When the aqueous reaction Si(NHSiH₃)₂(NH₂)-NH₂ + H₂F₃⁻ (Si–N scission, SiN_x cluster model) (associative alternative to the lowest reaction path identified, at 1 M etchant with 3 more explicit waters) is calculated with ωB97M-V/C-PCM//B3LYP-D4 (remark: this method missed its lab check; ωB97M-V's Si-N barriers are far below those from measured etch rates), the Gibbs energy barrier at 25 °C (largest rise from the reactants or any minimum reached first) is 37.3 kJ/mol.
We ran r2SCAN-D4/SMD//B3LYP-D4 on the aqueous oxidation of the Ge-Ge bond of GeH3-GeH3 (a cluster model of germanium) by H2O2 with HF (extra explicit H2O: 3, etchant: 1 M and preassociated, oxidation: single-step) (remark: this method missed its lab check; B3LYP-D4 and ωB97M-V disagree, so the saddle may be misplaced; ωB97M-V's barriers for Ge and SiGe are far above those from measured etch rates) and found that its Gibbs energy barrier at 25 °C (largest rise from the reactants or any minimum reached first) is 105.8 kJ/mol and its log10 of the Eyring rate per bond in s⁻¹ (25 °C, 1 mol/L of preassociated etchant) is -5.7.